{"formula": "Rb2BaPb2UO9", "sg": "P-3c1", "case": "temperature: 900, bands: hse06, carriers: electrons, doping: 19", "xc": "derived from AMSET without the carriers' screening of phonons (r²SCAN's bands fitted to HSE06's, with spin-orbit coupling), and from the phonons' Boltzmann equation (r²SCAN)", "peak n-type ZT at 900 K with the lattice thermal conductivity scaled from 300 K": 0.19}
{"formula": "monoclinic Lu2Br5F", "sg": "C2", "case": "temperature: 300, mass of: F, mass: 126.9", "xc": "Boltzmann equation in PET-MAD, on a structure that the potential relaxed and DFT didn't, with F's mass set to 126.9", "direction-averaged lattice thermal conductivity κ_lat at room temperature from the phonon BTE with a machine learning potential and one element's atomic mass altered [W m⁻¹ K⁻¹]": 0.56, "maximum directional κ_lat at room temperature from the phonon BTE with an ML potential and an artificial mass for one element [W m⁻¹ K⁻¹]": 0.66, "smallest principal value of the MLIP-based BTE lattice thermal conductivity tensor at room temperature with the mass of one element artificially altered [W m⁻¹ K⁻¹]": 0.49, "ratio of κ_ph along the most conductive direction to that along the least conductive at room temperature with one element assigned a different mass (Boltzmann transport, ML force field)": 1.36, "mean lattice thermal conductivity κ_l at room temperature from Boltzmann transport using an ML potential, with all elements monoisotopic and one assigned a different mass [W m⁻¹ K⁻¹]": 0.56, "mean frequency-normalised phonon broadening at room temperature from Boltzmann transport using an ML force field with one element's atomic mass artificially changed [%]": 3.17}
{"formula": "hexagonal Rh3PbSn2", "sg": "P-62m", "xc": "r²SCAN", "volume per atom [Å3/atom]": 19.9}
{"formula": "PdAl3O6H2", "sg": "P-3m1", "xc": "r²SCAN, for the best-conducting or the mean polarisation", "ħω at interband Im ε = 1 (best-conducting or mean polarization) [eV]": 0.63}
{"formula": "monoclinic RbTlCdS3", "sg": "Cc", "xc": "r²SCAN+rVV10", "formation energy [eV atom⁻¹]": -0.80}
{"formula": "tetragonal Cd4Ge3SiAs8", "sg": "P-4", "xc": "HSE", "calculated electronic band gap [eV]": 0.75}
{"formula": "SrCuO2", "sg": "Cmcm", "xc": "r²SCAN+U", "frequency of the lowest-lying optic mode at the zone centre [cm-1]": 80}
{"formula": "orthorhombic LiY2AlB8", "sg": "Amm2", "xc": "GGA-PBEsol", "total magnetic moment per atom [μ_B/atom]": 0.00}